aluminum arsenide, complex of an As monovacancy and C at the As position, charge +2, Cs symmetry, local vibrational mode: the 6th highest of 8, in a phonon gap; r2SCAN meta-GGA (remark: the structure may be metastable in r2SCAN); mode kinetic energy fraction on Al at 2.04 Å from the defect's C: 0.03
wurtzite ZnO (P63mc), N on O's site next to a vacancy of Zn, charge +1, C1 symmetry, local vibrational mode: the 2nd highest of 3, in a phonon gap; r2SCAN meta-GGA (remark: the defect's name may not fit its relaxed structure); KE(defect N)/KE(mode): 0.80; mode kinetic energy fraction on O at 1.24 Å from the defect's N: 0.05; kinetic energy distribution (KED) fraction for one zinc atom 2.13 Å from the defect's nitrogen: 0.02; tilt of the defect N atom's oscillation direction away from the c-axis: 70 °
ZrSiO4 (I41/amd), N on O's site next to P on Si's site, charge +1, Cs symmetry, local vibrational mode: the only one; r2SCAN meta-GGA (remark: may lie within the host's longitudinal optical band); KE(defect P)/KE(mode): 0.28; fractional contribution to the mode's kinetic energy from the largest contributor of 3 oxygen atoms 1.54 Å from the defect's phosphorus: 0.19; fractional contribution to the mode's kinetic energy from the 2nd largest contributor of 3 oxygen atoms 1.54 Å from the defect's phosphorus: 0.11; mode kinetic energy fraction on O at 1.54 Å from the defect P atom (3rd highest value among 3 such neighbors): 0.11; KE(defect N)/KE(mode): 0.04; tilt of the defect P atom's oscillation direction away from the c-axis: 15 °
gallium nitride, complex of Be in an interstitial position and B at the Ga position, charge +2, Cs symmetry, local vibrational mode: the 5th highest of 13; r2SCAN meta-GGA (remark: may lie within the host's longitudinal optical band); mode kinetic energy fraction on N at 1.55 Å from the defect's B: 0.29; mode kinetic energy fraction on N at 1.56 Å from the defect's B: 0.29; KE(defect Be)/KE(mode): 0.13; KE(defect B)/KE(mode): 0.06; mode kinetic energy fraction on N at 1.46 Å from the defect's B: 0.05; mode kinetic energy fraction on N at 1.64 Å from the defect's Be: 0.03
4H-SiC (P63mc), Al on Si's site next to a vacancy of C, 4H polytype, charge -2, Cs symmetry, local vibrational mode: the 3rd highest of 3, mostly of atoms other than the defect's Al, in a phonon gap; r2SCAN meta-GGA; kinetic energy distribution (KED) fraction for one carbon atom 2.10 Å from the defect's aluminum: 0.45; squared amplitude of the normalised mass-weighted eigenvector on a C atom 2.05 Å from the defect Al, larger of 2 such values: 0.11; squared amplitude of the normalized mass-weighted eigenvector on a nearby Si atom (larger value of 2 such atoms): 0.06; fraction of the mode's kinetic energy on a nearby Si atom (smaller contribution of 2 such atoms): 0.06; fraction of the mode's kinetic energy on a C atom 2.05 Å from the defect's Al atom (smaller fraction of 2 such atoms): 0.06; KE(defect Al)/KE(mode): 0.02
zinc-blende InP (F-43m), C on P's site next to Cd on In's site, charge -1, C3v symmetry, local vibrational mode: the highest of 2, 2-fold degenerate; r2SCAN meta-GGA (remark: may depend on the cell's size and k-points); KE(defect C)/KE(mode): 0.95
aluminum nitride, N self-interstitial, charge +3, Cs symmetry, local vibrational mode: the only one, mainly a stretch of N-N; r2SCAN meta-GGA; fraction of the mode's kinetic energy on one N atom 1.13 Å from the defect N atom: 0.52; KE(defect N)/KE(mode): 0.48; tilt of the defect N atom's oscillation direction away from the c-axis: 59 °
hexagonal lanthanum oxide, complex of Zr at the La position and Al at the La position, charge +1, C1 but nearly Cs symmetry, local vibrational mode: the 2nd highest of 4 found about its light atoms; r2SCAN meta-GGA; mode kinetic energy fraction on O at 1.77 Å from the defect's Al: 0.43; mode kinetic energy fraction on O at 1.80 Å from the defect's Al: 0.29; KE(defect Al)/KE(mode): 0.22; tilt of the defect Al atom's oscillation direction away from the c-axis: 90 °
rutile GeO2 (P42/mnm), As on Ge's site next to Si on Ge's site, charge -1, C2v symmetry, local vibrational mode: the only one, in a phonon gap; r2SCAN meta-GGA (remark: may lie within the host's longitudinal optical band); fraction of the mode's kinetic energy on an O atom 1.88 Å from the defect's Si (larger fraction of 2 such atoms): 0.14; proportion of the vibrational mode's kinetic energy carried by an O neighbour 1.88 Å away from the Si of the defect (lesser share of 2 such neighbours): 0.11; KE(defect Si)/KE(mode): 0.10; squared amplitude of the normalized mass-weighted eigenvector on a Ge atom close to the defect: 0.07; fraction of the mode's kinetic energy on an O atom 1.79 Å from the defect's Si (larger fraction of 2 such atoms): 0.04; proportion of the vibrational mode's kinetic energy carried by an O neighbour 1.79 Å away from the Si of the defect (lesser share of 2 such neighbours): 0.04
2H-tungsten disulfide, complex of H in an interstitial position and Nb at the W position, 2H polytype, at the measured lattice, charge 0, C2v symmetry, local vibrational mode: the 2nd highest of 5; r2SCAN meta-GGA; KE(defect H)/KE(mode): 1; tilt of the defect H atom's oscillation direction away from the c-axis: 90 °
bixbyite indium oxide, complex of the O self-interstitial and Mo at the In position, charge +1, C1 symmetry, local vibrational mode: the highest of 6, mainly a stretch of Mo-O; r2SCAN meta-GGA; KE(defect O)/KE(mode): 0.58; fraction of the mode's kinetic energy on one O atom 2.40 Å from the defect O atom: 0.20; fraction of the mode's kinetic energy on one O atom 2.58 Å from the defect O atom: 0.06; kinetic energy distribution (KED) fraction for one molybdenum atom 1.79 Å from the defect's oxygen: 0.05; fraction of the mode's kinetic energy on one O atom 2.31 Å from the defect O atom: 0.03; fraction of the mode's kinetic energy on one O atom 2.50 Å from the defect O atom: 0.03
2H-molybdenum disulfide, complex of N at the S position and N at the S position, 2H polytype, at the measured lattice, charge 0, D3h symmetry, local vibrational mode: the 3rd highest of 4, 2-fold degenerate; r2SCAN meta-GGA (remark: the structure may be metastable in r2SCAN); mode kinetic energy fraction on the second of the defect's two N atoms: 0.49; kinetic energy distribution (KED) fraction for one of the two N atoms in the defect: 0.48